Simulation summary

Rh2Co5Ni [R3m] by SevenNet-0 (machine-learned potential) => c44 54.37 GPa, Poisson's ratio (Voigt–Reuss–Hill average) 0.370, longitudinal sound velocity vl (polycrystalline) 5.849 km/s, transverse acoustic velocity vT in polycrystalline form 2.653 km/s, θD from the mean sound velocity 391.7 K
Y4TaN5 [I4] by PET-OMat-S (machine-learned potential) => c44 112.4 GPa, Poisson's ratio (Voigt–Reuss–Hill average) 0.194, longitudinal sound velocity vl (polycrystalline) 6.449 km/s, transverse acoustic velocity vT in polycrystalline form 3.976 km/s, θD from the mean sound velocity 544.7 K
V4ZnC2S [P-6m2] by PET-MAD-S 1.6 (machine-learned potential) => c44 120.4 GPa, Poisson's ratio (Voigt–Reuss–Hill average) 0.217, longitudinal sound velocity vl (polycrystalline) 7.019 km/s, transverse acoustic velocity vT in polycrystalline form 4.219 km/s, θD from the mean sound velocity 614.6 K
NbRu3Ge2 [P4/mmm] by MACE-MPA-0 (machine-learned potential) => c44 67.03 GPa, Poisson's ratio (Voigt–Reuss–Hill average) 0.359, longitudinal sound velocity vl (polycrystalline) 5.833 km/s, transverse acoustic velocity vT in polycrystalline form 2.739 km/s, θD from the mean sound velocity 375.7 K